Computed values

amorphous InGaZnO4 (cooled at 3 K/ps), O atom (bonded to 1 In, 1 Ga and 1 Zn; 3.71 Å from the defect) at an O vacancy (charge 0; the missing O was bonded to 3 In; nearest metals In at 1.7 Å, In at 2.1 Å, In at 2.4 Å, Ga at 2.9 Å and Ga at 3.5 Å) / r2SCAN (remark: not checked against measurements; a learned potential made the glass; with the core hole its sign may differ) / initial-state O 1s core-level shift (CLS) from the mean O binding energy in the defect-free film -0.44 eV / initial-state oxygen 1s core-electron binding energy minus that of the same atom without the defect 0.12 eV